TiRuV2O6 in R3 by PET-OMat-S (machine-learned potential) -> mean atomic volume 10.7 Å^3/atom